We ran r2SCAN+rVV10 on ScAlP2 in I41/amd and found that its formation energy from the elements is -0.96 eV per atom.